Computed values

Compound  System  Theory  Remark  Ea (from the adsorbed state) [eV]  Energy of the transition state with respect to the infinitely separated reactants [eV]  Backward activation energy from the adsorbed product complex [eV]  Overall Ea (max. rise from any state to a later state, incl. desorption) [eV]
α-cristobalite SiO2(101) with a single-silanol density of 4.9 nm⁻²  reaction O-SiH2(NHtBu)* + NH2 → O-SiH(NHtBu)* + NH3 (hydrogen abstraction by a radical; following O-H* + SiH2(NHtBu)2 → O-SiH2(NHtBu)* + tBuNH2; the grafted Si is bonded to one O of the surface), 1.63 nm² surface cell  HSE06-D3(BJ)//r²SCAN+rVV10  not checked against measurements; depends by tenths of an eV on whether the radical is hydrogen-bonded; depends on whether the radical takes a hydrogen bond  0.43  -0.07  1.41  0.62